Simulation summary

gallium vacancy near the interface of SiO₂ with the two polar faces of GaN, 3.3 Å into GaN from interface 1, Ga-polarity (0001) face of GaN touching SiO₂, 4 bonds to N by HSE06 (remark: one site in one model; a metastable level; the defect moves or rebonds away from this site; a broken-symmetry spin state; this method missed its lab check) -> transition level above valence band of GaN (+2/+1) 1.12 eV, transition level below conduction band of GaN (+2/+1) 2.09 eV, transition level above valence band of amorphous SiO2 (+2/+1) 2.14 eV, transition level below conduction band of amorphous SiO2 (+2/+1) 5.33 eV
H-decorated V_N near the interface between Al₂O₃ and GaN(0001), interface 1 (Al₂O₃ on Ga-polar GaN(0001)), 4.1 Å into the GaN by TASK (remark: one site in one model; a metastable level in HSE06; the same calculation in HSE06 missed its lab check) -> transition level above valence band of GaN (+1/0) 1.45 eV
an Al vacancy near the interface of pseudomorphic Al0.25Ga0.75N on GaN(0001), 1.6 Å into the Al0.25Ga0.75N from interface 1, the Ga face, (0001), of GaN against Al0.25Ga0.75N, at a site bonded to 4 N by HISS (remark: one site in one model; the defect moves or rebonds away from this site; the same calculation in HSE06 missed its lab check) -> transition level above valence band of GaN (+4/+3) 0.47 eV, transition level above valence band of GaN (+3/0) 1.15 eV
near-interface interstitial O atom in the HfO₂-on-GaN(0001) stack, 5.4 Å into the GaN from interface 2, the N face, (000-1), of GaN against HfO2, bonded to 4 Ga at charge +2, bonded to 2 Ga + 1 N at charge 0 by HISS (remark: one site in one model; includes a wider rearrangement of the stack; the defect moves or rebonds away from this site; the same calculation in HSE06 missed its lab check) -> transition level above valence band of GaN (+2/0) 1.84 eV
an N vacancy near the interface of pseudomorphic Al0.5Ga0.5N on GaN(0001), 1.6 Å into the GaN from interface 1, the Ga face, (0001), of GaN against Al0.5Ga0.5N, at a site bonded to 4 Ga by HSE06 (remark: one site in one model; a metastable level; this method missed its lab check) -> transition level above valence band of GaN (+3/+2) 0.48 eV, transition level below conduction band of GaN (+3/+2) 2.73 eV, transition level above valence band of Al0.5Ga0.5N (+3/+2) 0.87 eV, transition level below conduction band of Al0.5Ga0.5N (+3/+2) 3.28 eV, transition level above valence band of GaN (+2/+1) 0.40 eV, transition level below conduction band of GaN (+2/+1) 2.81 eV
nitrogen vacancy near the interface of (0001)-oriented GaN with Al₂SiO₅, 3.5 Å into GaN from interface 2, N-polarity (0001̄) face of GaN touching Al₂SiO₅, 4 bonds to Ga by HSE06 (remark: one site in one model; a metastable level; this method missed its lab check) -> transition level above valence band of GaN (0/-1) 3.12 eV, transition level below conduction band of GaN (0/-1) 0.09 eV, transition level above valence band of amorphous Al2SiO5 (0/-1) 4.07 eV, transition level below conduction band of amorphous Al2SiO5 (0/-1) 1.65 eV
near-interface interstitial H atom in the Si₃N₄-on-GaN(11̄00) stack, 1.3 Å deep in the amorphous Si₃N₄ measured from interface #2, number of bonds: 1 to N for charge +1 e, 1 to Si for charge -1 e by HSE06 (remark: one site in one model; one charge is only metastable; its depth differs with its charge; this method missed its lab check) -> transition level above valence band of GaN (+1/-1) 3.78 eV, transition level below conduction band of GaN (+1/-1) -0.57 eV, transition level above valence band of amorphous Si3N4 (+1/-1) 2.78 eV, transition level below conduction band of amorphous Si3N4 (+1/-1) 1.66 eV